Calculated properties

HSE06 gives LiCuGa2Se4 (space group I-4) a calculated bandgap of 2.11 eV.
r2SCAN predicts that CeNiGa6 (space group P4/mmm) has a calculated bandgap of 0.00 eV.
DD-r2SCANH gives KMgP (space group P4/nmm) a calculated bandgap of 3.15 eV.
PBE0 gives potassium tetrafluorobromate (space group P4/mmm) a calculated bandgap of 5.70 eV.